Calculations on Ga3CuBa [Cmcm] with DFT-r2SCAN yield a colour CIELAB (L*) of 78, a colour CIELAB (a*) of 3, a colour CIELAB (b*) of 3 and a colour CIELAB (C*) of 4.

Calculations on V5Ca3O12 [C2/c] with r²SCAN+U shifted to the HSE06 gap yield a calculated onset above band gap of 0.03 eV, an onset of direct absorption at 10 per μm of 2.34 eV, a direct absorption at 589 nm of 0.00 per μm and an efficiency of an ideal solar cell 0.5 μm thick by direct absorption of 19.8 %.